Calculations on the amorphous Al0.6Sc0.4O1.5–GaN interface with r2SCAN with hybrid band edges (remark: a learned potential made the glass; this method failed a lab check: barrier for electrons) yield an electron barrier of 2.148 eV.
With r2SCAN with HSE06 band edges, we obtain for the HfSi2–Si(110) interface, with interfacial Be (remark: this method failed its lab check) an electron barrier of 0.53 eV and a hole barrier of 0.59 eV.